We ran HSE06 on the point defect Ru_Cd in wurtzite CdSe and found that its closest ruthenium–selenium distance, charge state +2 is 2.36 Å, its Ru displacement from the ideal lattice site, charge state +2 is 0.03 Å, its closest ruthenium–selenium distance, charge state 0 is 2.56 Å and its Ru displacement from the ideal lattice site, charge state 0 is 0.02 Å.
We ran HSE06 on interstitial Ru in cristobalite-like GeSe2 (space group I-42d) (remark: this charge state isn't settled) and found that its closest ruthenium–selenium distance, charge state +2 is 2.47 Å, its closest ruthenium–germanium distance, charge state 0 is 2.32 Å, its closest ruthenium–germanium distance, charge state -2 is 2.35 Å, its closest ruthenium–germanium distance, charge state -3 is 2.35 Å and its closest ruthenium–germanium distance, charge state -4 is 2.31 Å.
We ran HSE06 on the point defect Ru_i in 2H-WSe2 and found that its closest ruthenium–selenium distance, charge state +2 is 2.50 Å, its closest ruthenium–selenium distance, charge state +1 is 2.36 Å, its closest ruthenium–selenium distance, charge state 0 is 2.33 Å, its closest ruthenium–selenium distance, charge state -1 is 2.31 Å and its closest ruthenium–selenium distance, charge state -2 is 2.30 Å.
When Ru on As's site in monoclinic As2Se3 (space group P21/c) (on the 4e site with 3 Se neighbours at a mean 2.42 Å) is calculated with r2SCAN+rVV10 (remark: this charge state isn't settled), the closest ruthenium–selenium distance, charge state +1 is 2.34 Å, the Ru displacement from the ideal lattice site, charge state +1 is 0.33 Å, the closest ruthenium–selenium distance, charge state 0 is 2.34 Å, the Ru displacement from the ideal lattice site, charge state 0 is 0.31 Å, the closest ruthenium–selenium distance, charge state -1 is 2.43 Å and the Ru displacement from the ideal lattice site, charge state -1 is 0.53 Å.